Computed values

compound, symmetry, system, functional, remark, energy of formation [eV]
Sr6RhGa2, P31m, "neutral Sr vacancy (12-fold site), 27-atom cell, from the pure elements", DFT-PBEsol, -, 1.33
TaW3SSe7, Cm, "neutral tungsten vacancy (next to 2 S and 4 Se), 24-atom cell, from the pure elements", rVV10, -, 4.01
MnCoAl12, Amm2, "neutral aluminum vacancy (next to 9 Al and 2 Mn), 28-atom cell, from the pure elements", DFT-HSE06, doubtful: it includes the strain energy of another functional's geometry, 1.59
PtSeTe, C2/m, "neutral platinum vacancy (next to 3 Se and 3 Te), 36-atom cell, from the pure elements", r2SCAN+D3(BJ), -, 2.07
K2Hg2SO3Cl4, P2_1/m, "neutral sulfur on the mercury site (next to 2 Cl), 24-atom cell, from the pure elements", DFT-r2SCAN, -, 3.08
HgGa2S2Se2, C2, "neutral Li interstitial, 35-atom cell, from the pure elements", DFT-r2SCAN, -, -0.96
Mg2RhAl3, P6_3/mmc, "neutral aluminum on the rhodium site, 36-atom cell, from the pure elements", DFT-HSE06, doubtful: it includes the strain energy of another functional's geometry, 2.57
Ag2SnSb, P21/m, "neutral H interstitial, 32-atom cell, from the pure elements", DFT-HSE06, doubtful: it includes the strain energy of another functional's geometry, 0.82